DFT results

[GGA-PBEsol] fergusonite O₄TaY in C2/c, Mn_Ta, 1 in every 4 substituted: net magnetic moment of the simulation cell (spin only) = 2 Bohr magnetons, largest atomic spin magnetic moment = 1.673 Bohr magnetons
[r²SCAN] CaGe₂O₅ in P-1, Mo_Ge (site 2 of 3), 1 in every 12 substituted: net magnetic moment of the simulation cell (spin only) = 2 Bohr magnetons, largest atomic spin magnetic moment = 1.185 Bohr magnetons
[optPBE-vdW] In₅NP₄ in Cm, V_In[0] (site 2 of 5), 30-atom simulation cell (remark: doubtful: the moment doesn't fit the electron count, so bands are partly filled on this k-mesh): net magnetic moment of the simulation cell (spin only) = 0.778 Bohr magnetons, largest atomic spin magnetic moment = 0.095 Bohr magnetons
[GGA-PBEsol] K4Cu2SbBi in Amm2, Si substituting for Sb, 1 in 4 (remark: doubtful): net magnetic moment of the simulation cell (spin only) = 0.500 Bohr magnetons, largest atomic spin magnetic moment = 0.075 Bohr magnetons
[LDA] Cl₅CuLi₄ in R3m, V_Li[0] (site 1 of 4), 40-atom simulation cell (remark: doubtful: the moment doesn't fit the electron count, so bands are partly filled on this k-mesh): net magnetic moment of the simulation cell (spin only) = 0.548 Bohr magnetons, largest atomic spin magnetic moment = 0.109 Bohr magnetons
[r2SCAN+rVV10] cubic KO₃Ta, Ag_Ta, Ag doping level: 12.5% (remark: doubtful): net magnetic moment of the simulation cell (spin only) = 0.074 Bohr magnetons, largest atomic spin magnetic moment = 0.029 Bohr magnetons
[N12] O₄PuSr in R-3m, Pu_Sr[0], 24-atom simulation cell: net magnetic moment of the simulation cell (spin only) = 14 Bohr magnetons, largest atomic spin magnetic moment = 3.667 Bohr magnetons
[LDA] Al₃As₂InP₂ in P3m1, S_P (next to 1 Al and 3 In), 1 in every 18 substituted (remark: doubtful): net magnetic moment of the simulation cell (spin only) = 0.375 Bohr magnetons, largest atomic spin magnetic moment = 0.007 Bohr magnetons
[GGA-PBEsol] Fe₁₃Ge₃ in Pm-3m, Au_Fe (site 2 of 4), 1 in every 26 substituted (remark: doubtful): net magnetic moment of the simulation cell (spin only) = 46.99 Bohr magnetons
[vdW-DF-C09] Al₃NP₂ in P3m1, P_Al[0] (site 1 of 6), 48-atom simulation cell (remark: doubtful): net magnetic moment of the simulation cell (spin only) = 0.115 Bohr magnetons, largest atomic spin magnetic moment = 0.036 Bohr magnetons
[r²SCAN] MnO₃Zn₂ in Cc, Se_O (site 1 of 3), 1 in every 18 substituted: net magnetic moment of the simulation cell (spin only) = 0.000 Bohr magnetons, largest atomic spin magnetic moment = 4.159 Bohr magnetons
[LDA] KLaO₆Ti₂ in P4/mmm, N_O (site 3 of 3), N doping level: 16.7%: net magnetic moment of the simulation cell (spin only) = 1 Bohr magnetons, largest atomic spin magnetic moment = 0.249 Bohr magnetons
[r2SCAN+rVV10] LiFeO3 in P1, Ru substituting for Fe (site 2 of 2), 1 in 6 (remark: not the ground state): net magnetic moment of the simulation cell (spin only) = 16 Bohr magnetons, largest atomic spin magnetic moment = 2.268 Bohr magnetons
[r²SCAN] La₂O₇Sn₂ in Fd-3m, Na_Sn, 1 in every 8 substituted: net magnetic moment of the simulation cell (spin only) = 3 Bohr magnetons, largest atomic spin magnetic moment = 0.366 Bohr magnetons
[r²SCAN] CuKS in P6₃/mmc, Cuᵢ[0], 24-atom simulation cell: net magnetic moment of the simulation cell (spin only) = 1 Bohr magnetons, largest atomic spin magnetic moment = 0.157 Bohr magnetons
[HLE16] AgCl₆CoRb₂ in Fm-3m, V_Ag[0], 40-atom simulation cell (remark: doubtful: the moment doesn't fit the electron count, so bands are partly filled on this k-mesh): net magnetic moment of the simulation cell (spin only) = 14.25 Bohr magnetons, largest atomic spin magnetic moment = 2.600 Bohr magnetons